Compound  Space group  Method  Remark  Energy relative to the composition-weighted average of CsLi2Cl2I and CsAg2Cl2I in their P21/m forms [meV atom⁻¹]
AgCl2CsILi  P21  hybrid DFT (HSE06)  doubtful: it includes the strain energy of another functional's geometry  1.186